When a surface O atom (bonded to 2 Si, and to Zr of the adsorbate; 1.5 Å below the adsorbate-free surface's top heavy atom; one of 2 alike) beside intact adsorbed ZrCl4 on amorphous SiO₂ with a surface Si-CH₃ density of 4.1 nm⁻² (surface coverage 0.69 nm⁻²) is calculated with r²SCAN+rVV10 (remark: one small patch, and a learned potential made the glass; at best metastable, as a reacted form is lower), the shortest bond length O-Si is 1.63 Å, the longest bond length O-Si is 1.66 Å and the bond length O-Zr (to the adsorbate) is 2.39 Å.